Compound  System  Method  Remark  Result
near-interface N vacancy in HfO2/GaN(0001)  1.5 Å into the GaN from interface 1, the Ga face, (0001), of GaN against HfO2, total charge +2, reaction: H in the N vacancy → the vacancy + H on a nearby anion  r²SCAN  one path at one site in one model; an end point may not be fully relaxed; the products have a lower arrangement; not checked against measurements  reverse barrier 0.75 eV
monoclinic-phase ZrO2(-111) after hydroxylation, with 2.3 nm⁻² terminal OH, 2.3 nm⁻² bridging OH and 2.3 nm⁻² H2O  etch step *Zr + *OH + HF(g) + HF(g) → *Zr-F + HF(g) + H2O(g) (HF turning OH into H2O, with a second HF as the proton's relay), lateral cell size: 1.33 nm²  r2SCAN+rVV10  not checked against measurements; a higher saddle may lie on the way; a lower path may exist; the product is barely a minimum; the saddle covers only a later part of the step; the saddle covers only part of the step  reverse barrier (from the adsorbed products) 0.03 eV
Ga dangling bond back-bonded to three N atoms near the interface of Si3N4 on the polar faces of Al0.25Ga0.75N  0.6 Å into the Al0.25Ga0.75N from interface 1, the metal face, (0001), of Al0.25Ga0.75N against Si3N4, total charge 0, reaction: Ga-H → bare Ga + H on a nearby anion  r²SCAN  one path at one site in one model; a route with other bond changes is lower; the products have a lower arrangement; not checked against measurements  reverse barrier 0.83 eV
hydroxylated (101) face of α-cristobalite (SiO2) bearing 4.9 Q³ silanols per nm²  etch step (*NH)Si(CH3)3 + HF(g) → *NH2 + SiF(CH3)3(g) (HF breaking the last Si-N back bond), lateral cell size: 1.63 nm²  HSE06-D3(BJ)//r2SCAN+rVV10  r2SCAN+rVV10 missed its lab check on barriers; a higher saddle may lie on the way; the saddle covers only a later part of the step; the saddle covers only part of the step  reverse barrier (from the adsorbed products) 0.98 eV
Si•(Si₂Ge) dangling bond near the SiO2/Si0.75Ge0.25(110) interface with the Si0.75Ge0.25 held to the Si in-plane lattice  0.8 Å into the Si0.75Ge0.25 from interface 2, total charge +1, reaction: Si-H + H on an anion → bare Si + H2  r²SCAN  one path at one site in one model; the H2 is bound to the site; the same calculation in HSE06 missed its lab check  reverse barrier 0.17 eV
near-interface trivalent carbon defect (C in place of a top-layer Si, bound to three C) in model 4 of the polar-face SiO2/4H-SiC stack  0.9 Å into the 4H-SiC from interface 1, the Si face, (0001), of 4H-SiC against SiO2, total charge -1, reaction: C-H → bare C + H in a nearby bond  HISS  one path at one site in one model; the bonds that change differ from those named; the products have a lower arrangement; the same calculation in HSE06 missed its lab check  reverse barrier 1.48 eV
Si•(Si₂Ge) dangling bond near the SiO2/Si0.5Ge0.5(001) interface with the Si0.5Ge0.5 held to the Si in-plane lattice  0.8 Å into the Si0.5Ge0.5 from interface 2, total charge 0, reaction: Si• + NH3 → Si-NH2 + H  r2SCAN+rVV10  one path at one site in one model; the bonds that change differ from those named; the released atom ends up bonded, not free; not checked against measurements  reverse barrier 0.86 eV
bare (110) facet of GaP  etch step CF4(g) → CF3 (near the surface, with no covalent bond to it) + F (on 1 Ga) (CF4 breaking its C-F bond), in-plane supercell area: 1.25 nm2  rev-vdW-DF2//r2SCAN+rVV10  not checked against measurements; a spin crossing wasn't calculated; its electronic state is in doubt  reverse barrier 0.02 eV